Calculations on Sn₃Ru₄Sc [I4/mmm, tetragonal] with r2SCAN yield a shear modulus G of 103 GPa and a Young's modulus of 262 GPa.

With r2SCAN, we obtain for pyroxene NaGe₂VO₆ a shear modulus G of 53 GPa and a Young's modulus of 135 GPa.

Calculations on Tc₃NbHf₂ [P4/mmm, tetragonal] with r2SCAN+rVV10 yield a shear modulus G of 95 GPa and a Young's modulus of 250 GPa.

Calculations on Nb₇B₄C₄ [Immm, orthorhombic] with r2SCAN yield a shear modulus G of 201 GPa and a Young's modulus of 490 GPa.

Calculations on CrO₂H [Pmn2₁, orthorhombic] with r2SCAN+U yield a shear modulus G of 115 GPa and a Young's modulus of 286 GPa.

Calculations on AgDySi [P6̄2m, hexagonal] with r2SCAN yield a shear modulus G of 60 GPa and a Young's modulus of 149 GPa.

Calculations on La2NiN [Cmcm] with r2SCAN yield a shear modulus G of 36 GPa and a Young's modulus of 95 GPa.

With r2SCAN, we obtain for K₂SO₃ [P3̄m1, trigonal] a shear modulus G of 12 GPa and a Young's modulus of 32 GPa.